DFT results

NbFe2Co4Al (space group P4/mmm) was studied in r2SCAN, where its magnetic moment equals 1.45 μ_B/atom.

Within r²SCAN+U+rVV10, AgCoNI3 (space group P-31m) is found to have a magnetic moment of 0.00 μ_B/atom.

Li3BaMg (space group I4mm) was studied in r2SCAN, where its magnetic moment equals 0.00 μ_B/atom.

Within r2SCAN, NiZrS2 (space group Pnma) is found to have a magnetic moment of 0.00 μ_B/atom.

TiMoBr6 (space group F222) was studied in r²SCAN+rVV10, where its magnetic moment equals 0.00 μ_B/atom.

Within PBE0, BaBiF5 (space group R3m) is found to have a magnetic moment of 0.00 μ_B/atom.

Within r2SCAN, Ca2UF7 (space group Immm) (remark: the magnetic order is undecided) is found to have a magnetic moment of 0.30 μ_B/atom.

Y3RuAl3Ge2 (space group P-62m) was studied in PBE, where its magnetic moment equals 0.00 μ_B/atom.

LaAuAs2 (space group P21/m) was studied in r2SCAN, where its magnetic moment equals 0.00 μ_B/atom.

LiBF4 (lithium tetrafluoroborate) (space group C2221) was studied in r2SCAN, where its magnetic moment equals 0.00 μ_B/atom.

Within rev-vdW-DF2, AgAuBr4 (space group C2/c) is found to have a magnetic moment of 0.00 μ_B/atom.

Within r2SCAN, CrFeAlB2 (space group Cmcm) (remark: the magnetic order is undecided) is found to have a magnetic moment of 0.20 μ_B/atom.

Within r²SCAN+U+rVV10, Fe2NBr3 (space group C2/m) is found to have a magnetic moment of 0.00 μ_B/atom.

Within r2SCAN, AcTiO3 (space group Pm-3m) is found to have a magnetic moment of 0.00 μ_B/atom.

WIr4Cu5 (space group P4/mmm) was studied in PBE, where its magnetic moment equals 0.00 μ_B/atom.

Ba2MgF6 (space group Fm-3m) was studied in HSE06, where its magnetic moment equals 0.00 μ_B/atom.

Within r2SCAN, Li3AgO2 (space group Ibam) is found to have a magnetic moment of 0.00 μ_B/atom.

Within r²SCAN+rVV10, MnRh2Se4 (space group Cm) is found to have a magnetic moment of 0.00 μ_B/atom.

Within r²SCAN+U, VTeCl6 (space group P-31m) is found to have a magnetic moment of 0.00 μ_B/atom.

Within r2SCAN, SrMgPd3Si (space group P-6m2) is found to have a magnetic moment of 0.00 μ_B/atom.

CsHg2Br5 (space group Pmmn) was studied in r²SCAN+rVV10, where its magnetic moment equals 0.00 μ_B/atom.

CsAs3O4Cl2 (space group P1) was studied in r²SCANh, where its magnetic moment equals 0.00 μ_B/atom.

Cu2GaBS4 (space group I-42m) was studied in r2SCAN, where its magnetic moment equals 0.00 μ_B/atom.

IrTe2I (space group Pca21) was studied in r²SCAN+rVV10, where its magnetic moment equals 0.00 μ_B/atom.